{"formula": "Zn2CaSb2", "case": "(10-11)-oriented film, ~14 Å thick", "xc": "vdW-DF-cx", "computed min. direct gap [eV]": 0.589}